Computed values

SCAN+rVV10 run on OsTlO3 (space group R-3), (10-11) surface, 9.0 Å film finished: CBM depth below vacuum = 3.63 eV
HISS+SOC run on (001) BaHfSe3 surface (space group Cmcm), 10.4 Å thick film finished: CBM depth below vacuum = 3.20 eV